Computed values

BeK2H4 in Pnma, (001) face | r2SCAN | surface energy: 0.3 J/m2
HfTh2Sc15Ca6O32 in Pm, (100) face | r2SCAN | surface energy: 1.2 J/m2
ordered In0.5Al0.5Se in I4/mcm, (100) face | r2SCAN+rVV10 (remark: perhaps lowered by a distortion) | surface energy: 0.3 J/m2
ZnCuAgSiS4 in P21/c, (010) face | r2SCAN | surface energy: 0.3 J/m2